{"formula": "Al7GaN8", "sg": "Cm, #8", "case": "H dopant on a N site, at the 4b lattice site of an ordered alloy, surrounded by 3 aluminum and 1 gallium atoms averaging 1.90 Å from the site", "xc": "DD-RSH-CAM", "minimum H–Ga interatomic distance in charge state +2 [Å]": 2.05, "magnitude of the H displacement from its lattice site for defect charge +2 [Å]": 0.13, "minimum H–Al interatomic distance in charge state 0 [Å]": 1.66, "magnitude of the H displacement from its lattice site for defect charge 0 [Å]": 1.12, "minimum H–Al interatomic distance in charge state -1 [Å]": 1.71, "magnitude of the H displacement from its lattice site for defect charge -1 [Å]": 1.17}
{"formula": "(010) 180° DW in polar Pca21-phase HfO2", "case": "tetragonal pattern retained, polar layers in registry, +1% biaxial strain perpendicular to the polar axis", "xc": "HSE06 on r2SCAN+rVV10 geometries", "remark": "not checked against measurements", "wall energy [mJ/m²]": 315.1, "Eb for whole-wall migration by one step, oxygen staying within its cation tetrahedron [mJ/m²]": 93.2}
{"formula": "single adatom of Cu on Mo(110) with one quarter of its top-layer sites taken by Bi", "xc": "transition-state theory on r2SCAN+rVV10", "remark": "not checked against measurements; the added element's arrangement is assumed; the prefactor is assumed, and may be tenfold off", "adatom-surface atom exchange rate per path at 25 °C [s⁻¹]": 5.9e-08, "adatom-surface atom exchange rate per path at 100 °C [s⁻¹]": 0.00067, "adatom-surface atom exchange rate per path at 250 °C [s⁻¹]": 28, "adatom-surface atom exchange rate per path at 400 °C [s⁻¹]": 10000}
{"formula": "clean α-Al2O3(0001) surface", "case": "ordered monolayer of the amine C10H6F17N (R-NH2 → RNH2*, R = 1H,1H,2H,2H-perfluorodecyl), molecules packed at 3.41 per nm², 2 to a cell", "xc": "BEEF-vdW on rev-vdW-DF2 geometries", "remark": "this kind of calculation missed its lab check; such changes were mostly too negative", "coating-induced vacuum level shift without band bending [eV]": -1.08}